Calculated properties

Compound  Space group  System  Method  Remark  Result
SnS2  -  Br substituting for S in a sheet, 1 in 24  r2SCAN  doubtful: the cell isn't fully relaxed  E_vac − EF 5.19 eV
lithium manganese(III) oxide (LiMnO2)  Fddd  neutral lithium vacancy (V_{Li}), 32-atom simulation cell  PBEsol  -  net μ_spin per cell 1 Bohr magnetons; highest spin moment of any atom 3.452 Bohr magnetons
ReTiMo2Te8  Pmm2  neutral Te vacancy (next to 2 Mo and 1 Re), 24-atom cell  rVV10  -  mean radial displacement of the defect's first coordination shell (positive outward) 0.036 Å; largest displacement of a host atom 0.150 Å
Si2CGe(11-20) slab  R3m  film 5.3 angstroms in thickness  PBE  -  density of states N(E) averaged over approximately EF ± 0.2 eV 0.466 states/eV per atom